Mg1 O4 Zn3 (space group #221) / HSE06 hybrid DFT (remark: doubtful: it includes the strain energy of another functional's geometry) / energy of mixing from MgO and ZnO in the Fm-3m structure -3.442 meV/atom
MgZnO2 (space group P4/mmm) / DFT (PBE) (remark: doubtful: it includes the strain energy of another functional's geometry) / energy of mixing from MgO and ZnO in the Fm-3m structure -6.499 meV/atom